DFT results

LDA gives the tetragonal Al$_4$NiLa$_2$Ge$_2$ (100) surface (I4/mmm, No. 139) (4.2 Å thick film) a work function of 3.71 eV.
vdW-DF-cx gives a (001)-oriented slab of CrP$_4$ (approx. thickness 11 Å, Sb instead of the outermost P) a work function of 4.45 eV.